Formula  Symmetry  Functional  Result
AlPdO₂  R-3m, rhombohedral  SevenNet-0 (machine-learned potential)  elastic constant C44 44.08 GPa; Poisson's ratio (Hill average) 0.328; longitudinal speed of sound in a polycrystal 6.931 km/s; transverse speed of sound in a polycrystal 3.508 km/s; elastic Debye temperature 529.8 K
AlInZn₃S₆  R3m, rhombohedral  rVV10  elastic constant C44 13.64 GPa; Poisson's ratio (Hill average) 0.343